DFT results

According to r2SCAN, an O vacancy in amorphous In-Ti oxide (In:Ti = 5:1) (remark: a learned potential made the glass; probably too shallow; leaves out levels buried in the valence band; some of its traps are shallow in r2SCAN, and may ionise in a larger cell) has a standard deviation over sites of the filled Kohn-Sham defect level (charge 0) of 0.34 eV.